NbRh3 (100) [Pm-3m] deposited on cadmium sulfide (100) [F-43m]; r2SCAN+rVV10; shortest distance across: 2.44 Å; interface dipole: -0.70 eV
LaRu2 (100) [Fd-3m] deposited on barium telluride (100) [Fm-3m]; r2SCAN+rVV10; shortest distance across: 2.68 Å; interface dipole: 0.95 eV
Cmcm ScGe2(010) on Fm-3m NaCl(100); r2SCAN+rVV10; shortest distance across: 2.70 Å; interface dipole: 1.47 eV
tantalum disulfide (0001) [P63/mmc] deposited on SiGe (110) [F-43m]; r2SCAN+rVV10; shortest distance across: 2.19 Å; interface dipole: 1.75 eV
tungsten (110) [Im-3m] deposited on ZrCoBi (110) [F-43m]; r2SCAN+rVV10; shortest distance across: 2.54 Å; interface dipole: 1.76 eV
HfSiS (001) [P4/nmm] deposited on sodium octafluoroprotactinate(V) (001) [I4/mmm]; r2SCAN+rVV10; shortest distance across: 2.95 Å; interface dipole: 0.38 eV
R-3m Bi3Se4(0001) on I4/mmm KAgO(211); r2SCAN+rVV10; shortest distance across: 2.88 Å; interface dipole: 1.44 eV
vanadium aluminum carbide (0001) [P63/mmc] deposited on tin tungstate (010) [Pnna]; r2SCAN+rVV10; shortest distance across: 2.54 Å; interface dipole: 0.85 eV
Pmmn CuTe(001) on I-42d AgGaS2(110); r2SCAN+rVV10; shortest distance across: 3.48 Å; interface dipole: -0.16 eV
Fm-3m TaC(100) on F-43m GaSb(100); r2SCAN+rVV10; shortest distance across: 2.10 Å; interface dipole: -0.62 eV
Pm-3m TmIn3(111) on P63/mmc Li3P(0001); r2SCAN+rVV10; shortest distance across: 2.66 Å; interface dipole: 1.80 eV
zirconium monotelluride (10-10) [P-6m2] deposited on CaGa4O7 (110) [C2/c]; r2SCAN+rVV10; shortest distance across: 2.66 Å; interface dipole: -0.45 eV